With r2SCAN+rVV10, we obtain for the removal of one surface atom as CBr4(g) on 4H-SiC(0001):H (1 ML H on the top Si layer) after substitution of 6.1 H nm⁻² by Br (0.98 nm^2 surface supercell) (remark: not checked against measurements; an upper bound; on the hexagonally stacked one of this polytype's two terraces) a ΔE_rem (minimum over sites found, any ligands supplied by the surface) of 14.72 eV.
Calculations on HF-induced splitting of In(OH)2(H2O)-OIn(OH)2(H2O) (In2O3 model cluster) at its In–O bond with H3O⁺ as co-reactant under aqueous conditions (explicit solvation by 3 extra waters, 1 molar etchant in preassociated form, bond from metal to entering group formed first) with ωB97M-V/SMD//B3LYP-D4 (remark: this method missed its lab check; includes the metal's uptake of water; the metal may hold too few waters; forms with a further bridge, which can be much lower, were left out) yield a ΔE_elec of transition state TS2 (2-fold H transfer) vs. separated reactants of -170.9 kJ mol⁻¹, an electronic energy, with respect to the isolated reactants, of the second intermediate with the bond unbroken and a new group other than H2O bound to the metal centre of -184.0 kJ mol⁻¹ and a ΔE(TS3, In–O cleavage) relative to isolated reactants of -176.2 kJ mol⁻¹.
With PBE0-D3(BJ) on r2SCAN+rVV10 geometries, we obtain for the reaction Zn-O + H2 → Zn-H + H-O of one molecule with one Zn-O bond in amorphous phase of Zn2SiO4 (for cleavage of one typical Zn–O bond of length 2.07 Å, Zn center bound to 5 O, departing O bound to 1 Si and 3 Zn, angles at O of 96°, 117° and 121° to the bond) (remark: a learned potential made the glass) a theoretical Eg (Γ point, unreacted cell without the molecule) of 4.84 eV and a theoretical Eg(Γ) of the cell in the reactant complex of 4.91 eV.
Calculations on an O atom (bonded to 2 In and 1 Ga at 1.81 to 2.16 Å) in amorphous InGaO_x (In/Ga = 3/1) (defect-free, melt-quenched sample 7) with r2SCAN with semicore states (remark: such values missed their lab check; a learned potential made the glass) yield a ¹⁷O quadrupole coupling constant (C_Q) of 5.56 MHz.
With HSE06-D3(BJ)//r2SCAN+rVV10, we obtain for the reaction O-H* + SnMe4 → O-SnMe3* + CH4 (first ligand exchange) on hydroxylated rutile SnO2 (110) surface with terminal and bridging OH densities of 4.7 and 4.7 nm⁻² respectively (periodic surface cell, 1.29 nm²) (remark: not checked against measurements; sensitive to the slab's thickness) an adsorption energy prior to reaction, negative for binding of -0.55 eV, a net reaction energy including product desorption, from separated reactants to separated products of -1.14 eV, a reaction energy from separated reactants to adsorbed products, before desorption of -1.36 eV and a desorption energy of the gaseous product of 0.21 eV.
Calculations on the reaction HfH(cyclo[CCHCHCHCH])Cp(NH)Cl* → Hf(cyclo[CCHCHCHCH])Cp(NH)Cl* + H* on Hf/N-terminated HfN(100) with rev-vdW-DF2 (remark: this method missed its lab check; the saddle has no imaginary mode on a rigid slab) yield a transition-state energy relative to the adsorbed reactant of 0.95 eV.
With r2SCAN, we obtain for an O atom (bonded to 3 In; 2.95 Å from the defect) at an O vacancy with one H 2.5 Å away (charge -1; as H on metal; the missing O was bonded to 4 In; the metals nearest to the vacant site are In at 1.9 Å, In at 2.0 Å, In at 2.5 Å, In at 2.7 Å and Ga at 3.6 Å) in InGaZnO4 (amorphous, low density, 5.53 g/cm³) (remark: not checked against measurements; a learned potential made the glass; metals trap two of the electrons, and in HSE06 such forms are almost never as stable as charge +1; includes a lasting rearrangement of the glass; without the cell's charged background, about 0.2 eV higher per unit of positive charge; with the core hole its sign may differ) an O 1s XPS binding energy shift (initial-state approximation) referenced to the mean of all O sites in the defect-free film of -0.84 eV and an O 1s binding energy shift in the initial-state approximation, relative to the same atom without the defect of -0.55 eV.
Calculations on an O atom (bonded to 3 In and 1 Zn; 3.41 Å from the defect) at interstitial H (charge -1; as a hydroxyl; nearest metals Zn at 2.2 Å, In at 2.3 Å, In at 2.6 Å, In at 2.8 Å and In at 3.4 Å) in amorphous InZnO_x (In/Zn = 5/1) with r2SCAN (remark: not checked against measurements; a learned potential made the glass; it may ionize in a larger cell; metals trap two of the electrons, and in HSE06 such forms are almost never as stable as charge +1; without the cell's charged background, about 0.2 eV higher per unit of positive charge; with the core hole its sign may differ) yield an O 1s XPS binding energy shift (initial-state approximation) referenced to the mean of all O sites in the defect-free film of 0.33 eV and an O 1s binding energy shift in the initial-state approximation, relative to the same atom without the defect of -0.21 eV.
With r2SCAN, we obtain for Ti at an interstitial site in zircon (ZrSiO4) (remark: the spin is unsure; a lower state may be missing) an on-site magnetic moment of Ti in the +2 charge state, integrated over the PAW sphere of 1.29 μ_B, an on-site magnetic moment of Ti in the -1 charge state, integrated over the PAW sphere of 0.65 μ_B and an on-site magnetic moment of Ti in the -2 charge state, integrated over the PAW sphere of 1.05 μ_B.
Calculations on the transition state of the gas-phase ligand exchange Rh(CH2CHCH2)(CO)2 + SiCl(CH3)3 → RhCl(CO)2 + Si(CH2CHCH2)(CH3)3 (singlet path, step 1 of 2) with ωB97X-D3(BJ) yield a d(Rh–C) for the bond broken by the reaction of 2.11 angstrom, a Mayer bond order of the reaction's scissile Rh–C bond of 1.33, a d(Si–Cl) for the bond broken by the reaction of 2.30 angstrom, a Mayer bond order of the reaction's scissile Si–Cl bond of 0.62, a Rh-Cl internuclear distance for the bond formed in going from reactants to products of 2.43 angstrom and a Mayer bond order of the Rh–Cl bond formed in the reaction of 0.55.
Calculations on Na on Sb's site in stibnite Sb2S3 in Pnma (on the 4c site with 6 S neighbours at a mean 2.84 Å, with the pure elements as reservoirs) with rev-vdW-DF2 with HSE06 band edges (remark: a lower state may be missing; not checked against measurements) yield a midgap formation energy of -1.32 eV and a ground-state defect charge for EF − EV = Eg/2 of -2 e.
With PBEsol on rescaled r2SCAN geometries, we obtain for (111) cleavage through a layer of substitutional Au on Ir sites in Ir in Fm-3m (Au coverage 3.91 atoms nm⁻² or 1 per 4 primitive 1×1 cells, no net cell charge, cleavage through a 2.22 Å interlayer gap) (remark: the same calculation in r2SCAN missed its lab check) an E_seg per Au atom (bulk → relaxed cleavage surface, negative values weaken cohesion) of -1.38 eV and a relative change in relaxed work of separation with respect to the pure crystal of -16.4 %.
Calculations on a Ca-for-Zr substitution in monoclinic ZrO2 in P21/c (charge -1, spin 1/2, about C1 symmetry, nucleus: Zr with 7 O at 2.05 to 2.24 Å, 2.22 Å from the atom with the most spin) with PBEsol on HSE06 geometries (remark: this charge is never the stable one; the isotropic part is numerically unsure by about 3 MHz; the isotropic part lacks core polarization) yield an isotropic component of the ⁹¹Zr hyperfine tensor of 7.23 MHz.
With ωB97M-V/C-PCM//B3LYP-D4, we obtain for the rupture of the Al–O linkage of Al(OH)2(H2O)–OSi(OH)3 (a molecular model of aluminum silicate) on reaction with H3PO4 in water (microsolvated by 3 extra waters, 1 mol/L etchant, metal binds the entering ligand first) (remark: this method missed its lab check; the metal has fewer neighbors than in many solids, so may react far more easily than its film; the metal may hold too few waters; ωB97M-V's barriers on metals are below measured ones; forms with a further bridge, which can be much lower, were left out) a log10 of the reaction rate per bond in 1/s from the Eyring equation at 25 °C with 1 M etchant of 4.8.
With r2SCAN-D4/SMD//B3LYP-D4 with no outer waters, we obtain for the aqueous conversion of [Mn(C2H3O2)(OH)(H2O)4] (distorted octahedral, sextet, ligand bound by 1 carboxyl O) to [Mn(C2H3O2)(OH)(H2O)2] (trigonal bipyramidal, sextet, ligand bound by 2 carboxyl O) (balanced by liquid water; ligand, in any protonation state: acetate) (remark: not checked against measurements) a change in standard Gibbs free energy at 25 °C of -3.7 kJ mol⁻¹.
With r2SCAN, we obtain for an N vacancy with added F near the interface of SiO2 on the polar faces of GaN (3.9 Å into the GaN from interface 1, the Ga face, (0001), of GaN against SiO2) (remark: one site in one model; not checked against measurements) an energy released on binding a free F atom, with the defect in charge state +2 both before and after of 6.46 eV, an energy released on binding a free F atom, with the defect in charge state +1 both before and after of 4.31 eV, an energy released on binding a free F atom, with the defect in charge state 0 both before and after of 4.78 eV, a binding energy relative to an isolated F atom (positive if bound) with the Fermi level at the valence band maximum of GaN of 6.42 eV, an energy cost of removing the bound F as a free atom with EF at mid-gap of GaN of 5.24 eV and a F binding energy relative to the gas-phase atom (positive when bound, electron chemical potential at the GaN CBM) of 4.78 eV.
With r2SCAN, we obtain for a pair made of an As-for-N substitution and Be at an interstitial site in alpha-GaN (net charge +2 e) (remark: such values missed their lab check) a N 1s binding-energy shift from the defect-free crystal in the initial-state approximation (average of 2 atoms 2.1 Å from the defect center) of 1.40 eV, a N 1s binding-energy shift from the defect-free crystal in the initial-state approximation (average of 2 atoms 2.8 Å from the defect center) of 0.77 eV, an initial-state ΔBE(N 1s) vs. defect-free crystal (single atom at r = 2.9 Å from defect center) of 1.40 eV and an initial-state ΔBE(N 1s) vs. defect-free crystal (single atom at r = 4.2 Å from defect center) of 0.56 eV.
With r2SCAN, we obtain for the V_O + 2H defect close to the β-Ga2O3(-201)/amorphous SiO2 interface (interface 1, 1.0 Å deep in β-Ga2O3) (remark: one site in one model; the passivant doesn't stay bonded at the defect; its depth differs with its charge; not checked against measurements) a passivation reaction energy (negative if exothermic) exchanging atoms with H2 molecules (Fermi level at mid-gap of β-Ga2O3) of -2.47 eV.
Calculations on an In adatom on W(100) with PBEsol (remark: the same calculation in r2SCAN+rVV10 missed its lab check on barriers) yield an activation energy for adatom hopping along the easiest direction of 0.824 eV, an activation energy for adatom hopping in the second easiest direction of 1.168 eV and an energy barrier for the exchange mechanism with a surface atom of 1.570 eV.
Calculations on the recoil ejection of Ti from the surface of initially clean TiN(100) in which N is replaced by 3 F, 1.4 per square nanometre (kick along the outward normal to Ti, 4 Ti-N and 1 Ti-F bonds to the surface, 2.04 Å below the highest atom, 0.71 nm² cell at 0 K) with r2SCAN molecular dynamics (remark: not checked against measurements; the free atom's calculated spin isn't the real one's) yield a minimum recoil energy for ejection of 8.99 eV and a ratio of threshold recoil energy to frozen-atom removal energy of 1.07.
Calculations on the reaction AlCl* → Al* + Cl* on Al/Cu-terminated θ-CuAl2(101) with r2SCAN+rVV10//rev-vdW-DF2 (remark: this method puts whole depositions too far uphill) yield a reaction energy relative to isolated adsorbed species, without coadsorbate interactions of -0.15 eV.
With ωB97M-V/SMD//B3LYP-D4, we obtain for the third intermediate in the aqueous cleavage of the Si-Si bond of SiF3-SiH(SiH3)2 (a cluster model of silicon) by water (3 further explicit waters, in pure water, associative path; at this point: adduct) a Si-Si WBO (bond to leaving group) of 0.86, a net atomic charge of the silicon centre from intrinsic atomic orbitals of 1.68 e, an intrinsic atomic orbital (IAO) charge of the departing silicon of -0.09 e and a Si–O Wiberg index for the newly created bond of 0.66.
Calculations on the aqueous cleavage of the Ge-Ge bond of Ge(OH)2-Ge on an edge of a ten-atom cage cut from germanium and capped with H, as on a (100) face (a cluster model of germanium) by F⁻ (3 added explicit waters, c(etchant) = 1 mol/L, along the associative path) with LC-ωPBE-D3(BJ)/SMD//B3LYP-D4 (remark: this method missed its lab check) yield a Gibbs free energy of the product complex relative to the separated reactants at 25 °C of 68.0 kJ mol⁻¹.
Calculations on the reaction CH3CH2I* → CH2CH2I* + H* on Rh(111) precovered with 1.9 acac per nm² (1.57 nm² cell, acac: acetylacetonate) with harmonic transition-state theory on optB88-vdW//rev-vdW-DF2 (remark: the same calculation in rev-vdW-DF2 missed its lab check on clean surfaces' barriers; an adsorbed state may be short-lived) yield a log10 of the reverse rate constant in s⁻¹ at 300 °C, per site at unit coverages of 7.4.
Calculations on an O atom (bonded to 3 In; 3.70 Å from the defect) at an O vacancy (charge +2; the missing O was bonded to 2 In and 2 Zn; nearest metals Zn at 2.1 Å, Zn at 2.3 Å, In at 2.4 Å, In at 2.4 Å and Zn at 2.8 Å) in amorphous InZnO_x (In/Zn = 1/2) with r2SCAN (remark: not checked against measurements; a learned potential made the glass; includes a lasting rearrangement of the glass; without the cell's charged background, about 0.2 eV higher per unit of positive charge; with the core hole its sign may differ) yield an O 1s XPS binding energy shift (initial-state approximation) referenced to the mean of all O sites in the defect-free film of -0.40 eV and an O 1s binding energy shift in the initial-state approximation, relative to the same atom without the defect of 0.08 eV.
With HSE06 on r2SCAN geometries, we obtain for MgZnO2 in space group Pmc2₁ doped to 1.3×10²¹ cm⁻³ with Sb on the Mg sublattice (6.25% of sites) (ordered alloy, periodic neutral dopants, undoped r2SCAN lattice, site symmetry m, no SOC) (remark: not checked against measurements; another form is close in energy, and other methods may prefer it) a height of the Fermi level above the conduction band bottom in the undoped crystal with the same free-electron density and a uniform neutralising background of 1.144 eV.
Calculations on the reaction CH3* + H* → CH4(g) (recombinative desorption) at two neighbouring rebonded atoms at a step's foot (Ge-CH3 and Ge-H) on otherwise clean Si(001)-2×1 with rebonded SB steps (4.73 nm² cell) with RPBE//r2SCAN+rVV10 (remark: not checked against measurements; a structure isn't fully relaxed; its electronic state is in doubt; other bonds change too; the steps were kept buckled, though a level form with spins is lower in some methods) yield a ΔE_rxn (separated products) of 0.45 eV and a desorption energy of the gaseous product of -0.27 eV.
With a mean-field microkinetic model on rev-vdW-DF2 (worse than guessing on published processes), we obtain for three-reactant thermal ALD of molybdenum on the Mo(110) facet, with a Mo(C6H6)(CO)3 dose, then a NH3 dose, then a H2 dose (doses: 10 Pa for 2 s then 100 Pa for 10 s then 100 Pa for 10 s, with 5 s purges) (remark: this model missed its lab check; the model has no sink for the precursor's carbon, so any that stays limits growth; no growth of Mo, with solid MoC favoured; that may be false, as this functional puts deposition too far uphill) a net Mo deposition per ALD cycle at 200 °C of 0.013 atoms/nm².
Calculations on Ta(CH3O)4(NH)* + CH3OH* formation from Ta(CH3OH)(CH3O)4(NH)* on the (10-11) plane of ε-TaN with a terminating N layer with rev-vdW-DF2 (remark: this method puts whole depositions too far uphill) yield a reaction energy relative to isolated adsorbed species, without coadsorbate interactions of -1.38 eV.
Calculations on a Cu-for-Al substitution in zinc-blende AlAs (charge -2, atom: Al with 4 As at 2.41 to 2.48 Å, 4.0 Å from the defect) with PBEsol ΔSCF on r2SCAN geometries (remark: such values missed their lab check, which had only other elements; one k-point can split like atoms by about 0.3 eV) yield an Al 2p core-level shift relative to the perfect crystal of -0.70 eV.
With r2SCAN+rVV10 + harmonic transition-state theory on rescaled rev-vdW-DF2 geometries and vibrations, we obtain for P diffusion into the Sc-terminated ScSi(010) surface (axes c < a < b, 1.7 P atoms/nm², from its most stable site on the surface to that 2.15 to 4.3 Å deep) (remark: not checked against measurements; run without spin, though it may be magnetic; the saddle leads to a state with a displaced host atom) a log₁₀ k (T = 200 °C, k in s⁻¹) of -30.7, a log₁₀ k (T = 300 °C, k in s⁻¹) of -23.2 and a log₁₀ k (T = 400 °C, k in s⁻¹) of -18.0.
Calculations on a Rh-for-Ga substitution in ordered Ga0.25Al0.75P in P-43m (chemically ordered alloy) with HSE06 yield a distance between Rh and its nearest neighbor P in the -2 charge state of 2.34 angstrom and a Rh displacement from the ideal lattice site, charge state -2 of 0.16 angstrom.